Simulation summary

## beta-MoNi4
mBEEF results
density of states within about 0.2 eV of the Fermi level: 0.979 states/eV per atom

## MnCu2Zn (space group P4/mmm), (001)-plane biaxial strain: -1.5%
DFT (PBEsol) results
magnetic moment: 0.00 μB per atom

## Au5Sn (space group R32), -1.5% biaxial strain in the (11-20) plane
TPSS results
density of states within about 0.2 eV of the Fermi level: 0.285 states/eV per atom

## NbCo6Ti5 (space group Cmmm)
PET-OMat-S (machine-learned potential) results
formation energy: -0.33 eV per atom

## Pb2HgSnS4 (space group R-3m)
DFT (PBEsol) results
remark: without LO-TO splitting
highest zone-center phonon: 232 cm⁻¹

## AgCu2AsSe4 (space group I-42m)
SG4 results
formation energy: -0.07 eV per atom

## CoNi8CuSn2 (space group P3m1)
AM05 results
density of states within about 0.4 eV of the Fermi level: 1.147 states/eV per atom
spin polarisation near the Fermi level: -36.38 %
largest spin moment on one atom: 1.887 μB

## MnGaAl (space group P42/mmc)
DFT (PBEsol) results
bulk modulus: 115 GPa